DFT results

Q: What does HSE06 give for a nearest-neighbor Mg_Si–P_Si pair in alpha-quartz silicon(IV) oxide [P3₂21, No. 154]?
A: The binding energy (positive if they attract) (Fermi level at mid-gap) is 2.74 eV.